Calculated properties

crystal  space group  theory  result
Mg2Hg  Pnma, orthorhombic  r²SCAN  ρ × λ (worst axis) 13.0 ×10⁻¹⁶ Ω m²
La4Zn2Ga  R-3m, rhombohedral  r²SCAN  ρ × λ (worst axis) 28.4 ×10⁻¹⁶ Ω m²
Rb3Ce2ThS6  C2/m, monoclinic  r²SCAN+rVV10  ρ × λ (worst axis) 259 ×10⁻¹⁶ Ω m²
Pt2ZnAl2  P-3m1, trigonal  r²SCAN  ρ × λ (worst axis) 15.5 ×10⁻¹⁶ Ω m²
Rh3Zn2Si2  R-3m, rhombohedral  r²SCAN  ρ × λ (worst axis) 20.2 ×10⁻¹⁶ Ω m²
Ca4PtGe3  Pmm2, orthorhombic  r²SCAN  ρ × λ (worst axis) 70.8 ×10⁻¹⁶ Ω m²
CuZn2GaSe4  R3m, rhombohedral  r²SCAN  ρ × λ (worst axis) 154 ×10⁻¹⁶ Ω m²
Ce5Zr2O12  C2/m, monoclinic  r²SCAN+U  ρ × λ (worst axis) 329 ×10⁻¹⁶ Ω m²; spin polarization of the current 100 %